First-principles data

## Si(111) slab with a single H atom adsorbed on every top-layer atom, band of the symmetric Hf-Cl stretch of Cl bonded to Hf (one mode per cell) at the reacting site after the step Si-H* + HfCl4 → Si-HfCl3* + HCl, supercell cross-section 1.2 nm²
DFT (PBEsol) results
remark: the product may have lower forms
harmonic normal-mode frequency: 382 cm-1

## α-quartz silica (P3$_{2}$21, no. 154), C-Al pair (C$_{\mathrm{Si}}$–Al$_{\mathrm{Si}}$), charge 0, C1 symmetry, local vibrational mode: the 2nd highest of 2
PBEsol at r2SCAN's lattice results
remark: its lab check passed, but had no case like this
mode frequency (harmonic): 1390 cm-1